r²SCAN run on BaSrTi2O6 in Pm (remark: doubtful) finished: hole eff. mass (directional harmonic avg.) = 1.334 m0